First-principles data

formula & space group & case & functional & remark & result \\
\hline
La2Rh2Ga intermetallic & Cmce & (110)-oriented surface, film thickness 7.6 Å & HSE06 & - & theoretical VBM–CBM gap 0.0 eV \\
Mo2CrMn3 intermetallic & R-3m & vanadium at the molybdenum position, 1 of 8 replaced & r2SCAN+rVV10 & doubtful: the cells may be in different spin or electronic states, so their differences needn't come from the stated change & substitution energy -2.1 eV \\
Heusler TiCo2Al & Fm-3m & Mo substituting for Ti, 1 in 8 & r2SCAN+rVV10 & - & N(E) within ~0.4 eV of EF 0.341 states/eV per atom; spin polarisation of the electronic states near the Fermi level 88.80 %; total spin moment ms of the cell 10 μB; largest on-site spin moment 0.970 μB \\
La2CoCuO6 (lanthanum cobalt copper oxide) & R-3 & - & r2SCAN & doubtful & magnetic moment per atom 0.2 μB per atom \\
Hf2CN4 & P-3m1 & (11-20) surface, 7.0 Å film & PBEsol & - & surface energy per unit area 1.4 J/m^2 \\
Ge2SnCl4F4 & C2/m & - & r2SCAN+rVV10 & doubtful & CBM effective mass 0.69 m₀ \\
Y3WO7 (yttrium tungsten oxide) & C2221 & - & PBEsol & - & N(E) within ~0.4 eV of EF 0.269 states/eV per atom \\
InAl2As3 & Pmn21 & Ga substituting for In, 1 in 4 & r2SCAN & - & substitution energy -0.2 eV \\
NpPt3 intermetallic & P63/mmc & - & r2SCAN-L & - & N(E) within ~0.4 eV of EF 0.805 states/eV per atom; spin polarisation of the electronic states near the Fermi level 77.11 %; largest on-site spin moment 2.972 μB \\
RhZn2Ga & P21/m & - & PET-OMAD-S (machine-learned potential) & - & K0 133 GPa \\
Pd4Si (palladium silicide) & Fdd2 & point defect Ga(Si), 1 of 6 replaced & r2SCAN & - & N(E) within ~0.4 eV of EF 0.467 states/eV per atom \\
CaMg2InO (calcium magnesium indium oxide) & P4/mmm & - & SevenNet-0 (machine-learned potential) & doubtful: the cell and its end members may not have kept one structure & mixing enthalpy with respect to Pm-3m Ca3InO and Pm-3m Mg3InO 38.38 meV per atom \\